## Br5ClRb6 [No. 12], +0.5% biaxial strain in the (100) plane
DFT-PBEsol results
cell volume per atom: 33.4 A^3/atom